Q: What does r²SCAN give for the tetragonal LuSiTi(100) surface (space group P4/nmm, No. 129) (top layer LuSiTi, then LuSiTi)?
A: The half the trace of the surface stress tensor (tensile positive) is 1.4 N/m.